Simulation summary

Within LDA, tetragonal (P42/nmc) ZrO₂ co-doped with 6.25 at.% Al and 3.12 at.% W (cation basis) (stress-free, one quasi-random Zr29Al2WO64 cell) (remark: the same calculation in r2SCAN+rVV10 missed its lab check; the tetragonal cell is distorted, and is tetragonal only on average) is found to have an E − E_Pca2_1 of -13.9 meV per formula unit.

tetragonal P42/nmc Hf₀.₇₅Zr₀.₂₅O₂ with Al substituting 12.5% of the cation sites and charge-compensating vacancies on 3.12% of the O sites (stress-free, one quasi-random Hf21Zr7Al4O62 cell) was studied in r2SCAN (remark: the same calculation in r2SCAN+rVV10 missed its lab check; the tetragonal cell is distorted, and is tetragonal only on average), where its E − E_Pca2_1 equals -39.6 meV per formula unit.

tetragonal (P42/nmc) HfO2 with Sr on 3.12% of the cation sites and W on 3.12% of the cation sites (stress-free, one quasi-random Hf30SrWO64 cell) was studied in PBEsol (remark: the same calculation in r2SCAN+rVV10 missed its lab check; the tetragonal cell is distorted, and is tetragonal only on average), where its E − E_Pca2_1 equals 42.5 meV per formula unit.

Within PBEsol, monoclinic (P21/c) ZrO2 with Pr on 6.25% of the cation sites and compensating vacancies on 1.56% of the O sites (stress-free, one quasi-random Zr30Pr2O63 cell) (remark: not checked against measurements) is found to have an E − E_Pca2_1 of -29.6 meV per formula unit.

Within HSE06 on r²SCAN+rVV10 geometries, Pr-doped m-Hf₀.₅Zr₀.₅O₂ (P21/c), 18.8 cat% Pr, with 4.69% compensating O vacancies (stress-free, one quasi-random Hf13Zr13Pr6O61 cell) (remark: not checked against measurements; the polar phase is strongly distorted; the monoclinic phase is strongly distorted) is found to have an E − E_Pca2_1 of 14.5 meV per formula unit.

tetragonal (P42/nmc) ZrO₂ co-doped with 3.12 at.% La and 3.12 at.% V (cation basis) (stress-free, one quasi-random Zr30LaVO64 cell) was studied in LDA (remark: the same calculation in r2SCAN+rVV10 missed its lab check), where its E − E_Pca2_1 equals -23.5 meV per formula unit.

monoclinic (P21/c) ZrO2 with Sr on 3.12% of the cation sites and W on 3.12% of the cation sites (stress-free, one quasi-random Zr30SrWO64 cell) was studied in HSE06 on r²SCAN+rVV10 geometries (remark: not checked against measurements), where its E − E_Pca2_1 equals -49.9 meV per formula unit.

antipolar orthorhombic (Pbca) Hf0.5Zr0.5O2 with Se on 6.25% of the anion sites (stress-free, one quasi-random Hf16Zr16O60Se4 cell) was studied in HSE06 on r²SCAN+rVV10 geometries (remark: not checked against measurements; the antipolar phase is strongly distorted), where its E − E_Pca2_1 equals -21.7 meV per formula unit.

Within r2SCAN, anion-substituted t-phase Hf₀.₅Zr₀.₅O₂ (P42/nmc) with 3.12% N and 3.12% F on anion sites (stress-free, one quasi-random Hf16Zr16O60N2F2 cell) (remark: the same calculation in r2SCAN+rVV10 missed its lab check; the tetragonal cell is distorted, and is tetragonal only on average) is found to have an E − E_Pca2_1 of 52.3 meV per formula unit.

tetragonal (P42/nmc) HfO₂ co-doped with 6.25 at.% Sr and 6.25 at.% Mo (cation basis) (stress-free, one quasi-random Hf28Sr2Mo2O64 cell) was studied in r²SCAN+rVV10 (remark: this method missed its lab check; the tetragonal cell is distorted, and is tetragonal only on average), where its E − E_Pca2_1 equals -7.0 meV per formula unit.

Within r2SCAN, antipolar orthorhombic (Pbca) HfO2 with La on 3.12% of the cation sites and V on 3.12% of the cation sites (stress-free, one quasi-random Hf30LaVO64 cell) (remark: not checked against measurements) is found to have an E − E_Pca2_1 of -8.5 meV per formula unit.

non-polar orthorhombic (Pbcn) HfO2 with N on 1.56% of the anion sites and F on 1.56% of the anion sites (stress-free, Hf32O62NF cell) was studied in LDA (remark: not checked against measurements), where its E − E_Pca2_1 equals 131.6 meV per formula unit.

Within HSE06 on r²SCAN+rVV10 geometries, tetragonal (P42/nmc) HfO₂ co-doped with 12.5 at.% Al and 6.25 at.% Mo (cation basis) (stress-free, one quasi-random Hf26Al4Mo2O64 cell) (remark: the same calculation in r2SCAN+rVV10 missed its lab check; the tetragonal cell is distorted, and is tetragonal only on average) is found to have an E − E_Pca2_1 of -41.5 meV per formula unit.

antipolar orthorhombic (Pbca) HfO2 with Tb on 6.25% of the cation sites and compensating vacancies on 1.56% of the O sites (stress-free, one quasi-random Hf30Tb2O63 cell) was studied in r²SCAN+rVV10 (remark: not checked against measurements), where its E − E_Pca2_1 equals -15.3 meV per formula unit.

antipolar orthorhombic (Pbca) ZrO₂ co-doped with 6.25 cat.% Sr and 6.25 cat.% W (stress-free, one quasi-random Zr28Sr2W2O64 cell) was studied in LDA (remark: not checked against measurements), where its E − E_Pca2_1 equals -13.1 meV per formula unit.

antipolar orthorhombic (Pbca) HfO₂ with La on 6.25% of cation sites, compensating vacancies on 1.56% and uncompensated vacancies on 1.56% of O sites (stress-free, one quasi-random Hf30La2O62 cell) was studied in HSE06 on r²SCAN+rVV10 geometries (remark: not checked against measurements), where its E − E_Pca2_1 equals -6.9 meV per formula unit.